Formula  System  Theory  Remark  net growth per cycle (GPC) of Mo at 100 °C [atoms/nm²]  net growth per cycle (GPC) of Mo at 200 °C [atoms/nm²]  net growth per cycle (GPC) of Mo at 300 °C [atoms/nm²]  net growth per cycle (GPC) of Mo at 400 °C [atoms/nm²]
molybdenum thermal ALD on Mo(110), precursor MoO₂I₂, second reactant O₂, third reactant H₂  doses: 10 Pa for 2 s then 100 Pa for 10 s then 100 Pa for 10 s, with 5 s purges  a mean-field microkinetic model on optB88-vdW//rev-vdW-DF2 (worse than guessing on published processes)  this model missed its lab check; saturation is unsure, as dense layers rebuild the surface; no growth of Mo, with solid MoO2 favoured; that may be false, as this functional puts deposition too far uphill  0.00  0.00  0.00  0.00